- CuHfSi (100) surface (Pnma), Hf termination above Hf: r²SCAN workfunction 3.71 eV
- Ta7BiO19 (P-6c2), substitutional Ni on the Ta site, site 2c at 1/3 2/3 0: HSE (+/2+) CTL above the VBM 1.05 eV, (+/2+) CTL below the CBM 3.36 eV, (3−/+) CTL above the VBM 1.08 eV, (3−/+) CTL below the CBM 3.34 eV
- zinc-blende aluminum arsenide, interstitial Co diffusion, singly positive, unpaired electrons: 2: HSE barrier to long-range migration in 3D 0.81 eV
- bixbyite In2O3 (Ia-3), Mg on In's site next to interstitial F: HSE (remark: Mg_In–F_i(0) can rearrange into a lower defect; Mg_In–F_i can rearrange into a lower defect; F_i can rearrange into a lower defect) binding energy (energy released on pairing) for Mg(In) (q = 0) + F(i) (q = 0) -> (Mg(In)–F(i)) (q = 0) 0.34 eV
- MgZn2As2O8 (P21/c), self-trapped electron: r²SCAN energy gain of the trapped state over the delocalized state 0.05 eV, energy level below the conduction band minimum 2.26 eV, distortion energy E_dist 2.21 eV
- Mg3Rb4H10 (Cmce), substitutional Cu on the Mg site, site 8f at 0 0.12 0.84: r2SCAN with HSE06 band edges (remark: further charges may be stable) zero-phonon line energy E_ZPL for capture of a hole by the defect with charge 0 2.35 eV, relaxation energy for hole capture in charge state 0 1.58 eV, average phonon energy ⟨ħω⟩ for hole trapping at a defect of charge 0 97 meV, classical hole capture barrier from the configuration coordinate diagram (initial charge 0) 0.10 eV
- InGaZnO4 (P2/m), N on O's site next to W on In's site, an ordered alloy: HSE net spin magnetic moment m_s at defect charge +2 0 Bohr magnetons, net spin magnetic moment m_s at defect charge +1 1 Bohr magnetons
- BaCuSF (barium copper sulfur fluoride) (P4/nmm), vacancy on the S sublattice: HSE (remark: further charges may be stable) (0/2+) CTL above the VBM 0.76 eV, (0/2+) CTL below the CBM 2.00 eV
- Ba2LaTaO6 (P21/c), (111) surface, ending in 2 O over 2 O and O, from the bulk band edges: r²SCAN electron affinity (EA) 1.48 eV
- Zn4Se3S (R3m), substitutional Li on the Zn site, site 3a at 0 0 0.74: r2SCAN with HSE06 band edges (−/0) CTL above the VBM 0.11 eV, (−/0) CTL below the CBM 2.36 eV
- Zr0.75Ce0.25O2 (P21/c), random alloy: r²SCAN formation energy -3.68 eV atom⁻¹
- Pt2BaS3 (001) surface (P41212), S (out of BaS3) termination above 2 Pt, from the bulk band edges: HSE electron affinity (EA) 4.11 eV
- MnRh (Pm-3m), (100) surface, ending in Mn over Rh: r²SCAN workfunction 3.52 eV
- Ga2Co2Ge (01-11) surface (P-3m1), Ga termination above Co: r²SCAN tensile surface stress τ averaged over in-plane directions 1.8 N/m
- Ca2Ba3Si2N6 (C2/c), Ba-on-Ca antisite: HSE (−/0) CTL above the VBM 2.57 eV, (−/0) CTL below the CBM 0.07 eV
- RuCoF6 (0001) surface (R-3), half a plane of Co termination above 3 F: r2SCAN+U occupied surface-state energy relative to the VBM 0.35 eV, tensile surface stress τ averaged over in-plane directions -1.0 N/m